DFT results

Compound	Space group	System	Functional	Remark	Result
AlV3Nb2	R-3m	neutral Al-on-Nb antisite defect, cell size N_atoms = 24	HSE	-	mean density of states in a window of roughly ±0.4 eV centred on E_F 0.728 states/eV per atom
Ti2CSb	R-3m	N replacing C, 1 out of 7	HSE	-	mean density of states in a window of roughly ±0.4 eV centred on E_F 0.636 states/eV per atom
In5Sr	P6/mmm	neutral Sr-on-In antisite defect (14-fold site), cell size N_atoms = 36	r²SCAN	doubtful	mean density of states in a window of roughly ±0.4 eV centred on E_F 0.516 states/eV per atom
GaMn	R-3m	-	HSE	-	mean density of states in a window of roughly ±0.4 eV centred on E_F 0.413 states/eV per atom; spin polarization near the Fermi level -54.94 %; largest atomic spin magnetic moment 3.540 μ_B
AgPd2V	P4/mmm	Cu replacing Pd, 1 out of 16	r2SCAN+SOC	-	mean density of states in a window of roughly ±0.4 eV centred on E_F 0.803 states/eV per atom
PtMn	P4/mmm	Si substituting for Mn, 1 in 16	GGA-PBEsol	not the ground state	mean density of states in a window of roughly ±0.4 eV centred on E_F 0.608 states/eV per atom; spin polarization near the Fermi level -6.74 %; M_tot per cell 63.98 μ_B; largest atomic spin magnetic moment 3.845 μ_B
MnNb8	I4/mmm	neutral Nb vacancy (14-fold site), cell size N_atoms = 27	GGA-PBEsol	doubtful	mean density of states in a window of roughly ±0.4 eV centred on E_F 1.159 states/eV per atom
AlPt3Y2Si4	P-4m2	-	r2SCAN-L	-	mean density of states in a window of roughly ±0.4 eV centred on E_F 0.287 states/eV per atom
La2Zn4InGa3	P-4m2	neutral Zn vacancy (site 1 of 3), 30-atom cell	HSEsol	-	mean density of states in a window of roughly ±0.4 eV centred on E_F 0.284 states/eV per atom
NbVO4	P-6m2	neutral O vacancy (4-fold site), cell size N_atoms = 24	rVV10	-	mean density of states in a window of roughly ±0.4 eV centred on E_F 0.507 states/eV per atom; spin polarization near the Fermi level -15.65 %; M_tot per cell 0.620 μ_B; largest atomic spin magnetic moment 0.580 μ_B
ordered Ta0.4375Nb0.5625	Pm-3m	neutral Ta vacancy (site 1 of 3), cell size N_atoms = 32	r2SCAN-L	-	mean density of states in a window of roughly ±0.4 eV centred on E_F 1.231 states/eV per atom
VNb2Si2	P4/mbm	-	r²SCAN	-	mean density of states in a window of roughly ±0.4 eV centred on E_F 0.613 states/eV per atom
NiCo3	P6_3/mmc	neutral H interstitial, cell size N_atoms = 24	GGA-PBEsol	-	mean density of states in a window of roughly ±0.4 eV centred on E_F 0.804 states/eV per atom; spin polarization near the Fermi level -53.97 %; M_tot per cell 33.15 μ_B; largest atomic spin magnetic moment 1.705 μ_B
Al5Co2	P6_3/mmc	Ga replacing Co (12-fold site), 1 out of 8	HSE	-	mean density of states in a window of roughly ±0.4 eV centred on E_F 0.261 states/eV per atom
C49 hafnium disilicide	-	-	PBEsol+SOC	-	mean density of states in a window of roughly ±0.4 eV centred on E_F 0.281 states/eV per atom
La2AsSe	P4/mmm	Te substituting for Se, 1 in 8	HSE	-	mean density of states in a window of roughly ±0.4 eV centred on E_F 0.303 states/eV per atom